Calculations on tetragonal K$_{2}$CaCdAs$_{2}$ in P-4m2 with r2SCAN+rVV10 yield a ΔH$_{f}$ of -0.8 eV/atom.
Calculations on hexagonal Y$_{3}$PdIn$_{3}$Si$_{2}$ in P-62m with r²SCAN yield a R at λ = 450 nm of 57 %, a R at λ = 550 nm of 46 %, a R at λ = 633 nm of 52 % and a R at λ = 650 nm of 52 %.
With HSE06, we obtain for cobaltarthurite (CoFe$_{2}$(AsO$_{4}$)$_{2}$(OH)$_{2}$·4H$_{2}$O) a computed smallest direct band-gap energy E$_{g}$,dir of 3.00 eV.
Calculations on HgNi2S3 in P-3m1 with r²SCAN yield a resistivity × MFP, worst axis of 55.3 ×10⁻¹⁶ Ω m².
With r²SCAN, we obtain for rhombohedral Y$_{3}$ZrIr$_{8}$ in R3m a position of the reflectivity dip of 550 nm and a reflectivity at the dip of 64 %.
With HSE06, we obtain for triclinic CdAl$_{2}$Te$_{3}$Se in P1 a computed band gap of 2.6 eV.
Calculations on tetragonal HfAgAu in I4mm with r²SCAN yield a V/N of 18 Å3/atom.
With r²SCAN, we obtain for monoclinic Sr$_{2}$Ga$_{2}$Ge in C2/m an imaginary part of the interband dielectric function at 0.5 eV of 20, an imaginary part of the interband dielectric function at 0.75 eV of 23, an imaginary part of the interband dielectric function at 1 eV of 14, an imaginary part of the interband dielectric function at 1.25 eV of 17, an imaginary part of the interband dielectric function at 1.5 eV of 16 and an imaginary part of the interband dielectric function at 2 eV of 16.
Calculations on monoclinic Pb$_{3}$TiO$_{5}$ in P2$_{1}$ with GW (G₀W₀@r2SCAN) yield a computed smallest direct band-gap energy E$_{g}$,dir of 4.27 eV, a quasiparticle weight at the valence band maximum of 0.77, a QP renormalization factor Z$_{CBM}$ of 0.81, a computed electronic band gap E$_{g}$ with SOC included of 3.88 eV and a computed lowest direct energy gap with spin–orbit effects of 4.07 eV.
Calculations on orthorhombic Sc$_{6}$CoRu$_{5}$ in Immm with r²SCAN yield a logarithmic derivative of the magnetic moment with respect to volume of 2.35 and an inverse volume compressibility of 137 GPa.
With r²SCAN, we obtain for tetragonal MoFe$_{2}$ZnN in P4/mmm a molybdenum 4d density of states at the Fermi energy per eV per molybdenum atom of 0.92, an iron 3d density of states at the Fermi energy per eV per iron atom of 0.68, a zinc 3d density of states at the Fermi energy per eV per zinc atom of 0.022 and a nitrogen 2p density of states at the Fermi energy per eV per nitrogen atom of 0.088.
With r²SCAN, we obtain for orthorhombic Sm$_{3}$Mn$_{4}$Sn$_{4}$ in Immm a B$_{0}$ of 72 GPa.
With r²SCAN, we obtain for trigonal AgRhS$_{2}$ in P3m1 a V/N of 18 Å3/atom.
With r2SCAN shifted to the HSE06 gap, we obtain for KSrPuO4 in Cm a lowest photon energy with direct absorption coefficient α$_{dir}$ ≥ 1 μm⁻¹ of 3.05 eV, a computed absorption onset energy minus bandgap of 0.24 eV, a lowest photon energy with direct absorption coefficient α$_{dir}$ ≥ 10 μm⁻¹ of 4.78 eV, an optical absorption coefficient for vertical transitions at a wavelength of 589 nm of 0.00 per μm and an ideal solar cell efficiency for a 0.5 μm thick absorber with direct absorption only of 3.2 %.
Calculations on AgNi2S4 in Fd-3m with r²SCAN yield a site-resolved magnetic moment (Ni) of 0.51 μB.
Calculations on tetragonal La$_{5}$GaSe$_{8}$ in I-4 with r2SCAN+rVV10 yield an electron density-of-states effective mass of 0.75 m0, a conduction band effective density of states N$_{c}$ at 300 K of 1.6e+19 per cm³, an energy of the next conduction band above the lowest one of 0.20 eV, a hole eff. mass of 0.80 m0, a m$_{dh}$* of 1.5 m0 and an effective density of states at the valence band edge at 300 K of 4.4e+19 per cm³.